Ni9O8F2 [C2/m] | r2SCAN+U | D<sub>calc</sub>: 6.27 g/cm3 | formation energy with respect to competing phases: 33 meV/atom
KOH·2H<sub>2</sub>O [I4mm, no. 107] | r2SCAN+rVV10 | D<sub>calc</sub>: 1.97 g/cm3 | formation energy with respect to competing phases: 20 meV/atom | crystal binding energy relative to isolated atoms: 3.59 eV per atom
GaScRb<sub>2</sub>F<sub>6</sub> [Fm-3m, no. 225] | r²SCAN | D<sub>calc</sub>: 3.69 g/cm3 | crystal binding energy relative to isolated atoms: 4.60 eV per atom
Lu3RhO6 [R-3] | r2SCAN+rVV10 | D<sub>calc</sub>: 9.32 g/cm3 | formation energy with respect to competing phases: 26 meV/atom | crystal binding energy relative to isolated atoms: 6.84 eV per atom
CsTi2Cl7 [P21/m] | r2SCAN+rVV10 | D<sub>calc</sub>: 3.04 g/cm3 | formation energy with respect to competing phases: -13 meV/atom | crystal binding energy relative to isolated atoms: 4.10 eV per atom
Au<sub>2</sub>Ba<sub>3</sub>O<sub>4</sub>Br<sub>2</sub> [I4/mmm, no. 139] | rev-vdW-DF2 | D<sub>calc</sub>: 7.52 g/cm3 | formation energy with respect to competing phases: 60 meV/atom | DOS at E<sub>F</sub>: 0.10 per eV per atom
NaPbP2Se6 [P21], no spin | r²SCAN | D<sub>calc</sub>: 4.84 g/cm3 | crystal binding energy relative to isolated atoms: 3.00 eV per atom | DOS at E<sub>F</sub>: 0.885 per eV per atom
LaB<sub>2</sub>N<sub>3</sub> [Cmc2<sub>1</sub>, no. 36] | r²SCAN | D<sub>calc</sub>: 4.53 g/cm3 | formation energy with respect to competing phases: 71 meV/atom | crystal binding energy relative to isolated atoms: 6.54 eV per atom